PBE spin-spin tensor run on ClV⁺ in 3C-SiC with side Sn+Ge and back Sn at (−0.8, +2, 0)% strain finished: ZFS parameter D = 1654 MHz, zero-field splitting parameter E = 55.7 MHz